Computed values

We ran PBEsol on BaSrTi$_2$O$_6$ in Fm$\bar{3}$m (at 20 GPa) and found that its electron effective mass m* is 0.51 mₑ.
When Ge5SiN8 in F-43m (+1.5% uniaxial strain along [001], other dimensions held) is calculated with LDA, the electron effective mass m* is 0.37 mₑ.